CuPt4La2Si3 (C222, no. 21), neutral lanthanum vacancy (V_{La}), 40-atom supercell; DFT-LDA; average DOS within approximately ±0.4 eV of the Fermi level 0.564 states/eV per atom
AgTi2 (I4/mmm, no. 139), silver-site sodium (Na_{Ag}), 20% Na doping; DFT (PBEsol); average DOS within approximately ±0.4 eV of the Fermi level 0.839 states/eV per atom
SnLaMg (P4/nmm, no. 129); HSE12s; average DOS within approximately ±0.4 eV of the Fermi level 0.634 states/eV per atom
InAgMg14 (P4/mmm, no. 123), neutral magnesium vacancy (V_{Mg}) (site 3 of 5), 32-atom supercell; DFT (r2SCAN); average DOS within approximately ±0.4 eV of the Fermi level 0.408 states/eV per atom
Al3CuPd4 (P4/mmm, no. 123); DFT (PBEsol); average DOS within approximately ±0.4 eV of the Fermi level 0.327 states/eV per atom
BiCu4P10 (R3m, no. 160), bismuth-site tin (Sn_{Bi}), site fraction 1/4; PBEsol+D3(BJ); average DOS within approximately ±0.4 eV of the Fermi level 0.152 states/eV per atom
CoSc2As (Amm2, no. 38), arsenic-site zinc (Zn_{As}), site fraction 1/6; AM05; average DOS within approximately ±0.4 eV of the Fermi level 0.716 states/eV per atom
Al6Ni3Pt2Ir (P4mm, no. 99), neutral nickel vacancy (V_{Ni}) (next to 8 Al, 1 Ir and 5 Ni), 48-atom supercell; SG4 (remark: doubtful: a reported test of magnetic order or of stability may not show what is said of it); average DOS within approximately ±0.4 eV of the Fermi level 0.375 states/eV per atom
Ga2InBa5 (I4/mcm, no. 140), neutral antisite gallium on the indium sublattice (Ga_{In}), 32-atom supercell; DFT (PBEsol) (remark: doubtful: it relaxed to a cell whose proportions differ from the given one's by over 8%); average DOS within approximately ±0.4 eV of the Fermi level 1.184 states/eV per atom
GaAu2BaGe (I-4m2, no. 119), gallium-site indium (In_{Ga}), 11.1% In doping; SG4; average DOS within approximately ±0.4 eV of the Fermi level 0.479 states/eV per atom
La8AsTe4S3 (R-3m, no. 166); rev-vdW-DF2; average DOS within approximately ±0.4 eV of the Fermi level 0.427 states/eV per atom
GaZnTi2 (P4/mmm, no. 123), neutral antisite gallium on the titanium sublattice (Ga_{Ti}), 32-atom supercell; hybrid DFT (HSE06); average DOS within approximately ±0.4 eV of the Fermi level 0.551 states/eV per atom